formula	space group	functional	remark	formation energy [eV per atom]	experimental value
InNa3Se2	Pmmm	DFT-PBEsol	-	-0.57	-
WSnS2Se2	P3m1	r²SCAN+rVV10	doubtful: it includes the strain energy of another functional's geometry	-0.39	-
ZnSnO2	P4mm	vdW-DF	-	-1.30	-
YNbO4	P-421m	PW91	doubtful: it includes the strain energy of another functional's geometry	-3.16	-
Mn6GaGe	P4/mmm	PET-OMat-S (machine-learned potential)	-	-0.10	-
ordered Hf0.25Zr0.75Se2	I-42m	DFT-PBEsol	doubtful: it includes the strain energy of another functional's geometry	-1.08	-
SrCu2PbSe4	Ama2	DFT-PBE	-	-0.64	-
WZrSiGe	Pmm2	revTPSS	doubtful: it includes the strain energy of another functional's geometry	-0.26	-
PtNi3Ge4	Pm	DFT-PBEsol	-	-0.41	-
LaTi2TaO8	I-4m2	rSCAN	doubtful: it includes the strain energy of another functional's geometry	-3.26	-
PbSnCdS3	I4mm	DFT-PBEsol	-	-0.49	-
K2PtCl6-type Rb2TiCl6	-	PET-OMAD-S (machine-learned potential)	-	-1.87	formation enthalpy -1767 kJ/mol, or -2.035 eV/atom
Pd3Te	Fm-3m	PW91	-	-0.21	-
Eu2NdNi13B2	P6/mmm	PBE+U	-	-0.24	-
Al2NP	P3m1	DFT (r2SCAN)	-	-0.81	-
Ni2InAlO5	P63/mmc	PBE+U	-	-1.77	-
Al4P3As	R3m	PBE+D3(BJ)	-	-0.56	-
BiNbSe4	Cmmm	DFT (r2SCAN)	-	-0.44	-
W3TiS4Te4	Pm	vdW-DF-C09	doubtful: it includes the strain energy of another functional's geometry	-0.57	-
rutile HfO2	-	DFT-PBE	-	-3.60	HfO2 (phase not stated): formation enthalpy -1110 kJ/mol
Li4Mn3AlO8	C2	PBE+U	-	-2.35	-
HfZrCrN3	P3m1	MACE-MPA-0 (machine-learned potential)	-	-1.32	-
TlHClF	Ima2	DFT (LDA)	doubtful: it includes the strain energy of another functional's geometry	-1.39	-
corundum-type In2O3	R-3c	PBE+D2	doubtful: it includes the strain energy of another functional's geometry	-1.53	formation enthalpy -925.92 kJ/mol (α, 298 K)
PbHgSSe	P4/mmm	DFT (r2SCAN)	-	-0.36	-
KMoS2	P-1	DFT-PBE	doubtful: it includes the strain energy of another functional's geometry	-0.86	-
PtBi2	P-3m1	DFT-PBEsol	doubtful: it includes the strain energy of another functional's geometry	-0.20	-
TiNb3Co8	P-4m2	PET-OMat-S (machine-learned potential)	-	-0.20	-
W3ZrO8	P2/m	DFT (r2SCAN)	-	-2.30	-
TaNb5As6	P-6m2	optB88-vdW	doubtful: it includes the strain energy of another functional's geometry	-0.57	-
BiVAs2Br2	Pmm2	PBE+D3(BJ)	-	-0.31	-
In2Ga3P5	R3m	DFT-PBEsol	-	-0.29	-